Computed values

formula	symmetry	case	method	result
tetragonal SrMg₅Y₄	#123	neutral vacancy on the magnesium sublattice (site 1 of 3), 40 atoms per supercell	DFT-HSE06	DOS near E_F (about ±0.4 eV) 0.813 states/eV per atom
tetragonal HfPdCu(110) surface	#107	9.5-Å-thick slab	DFT-r2SCAN	DOS near E_F (about ±0.2 eV) 0.455 states/eV per atom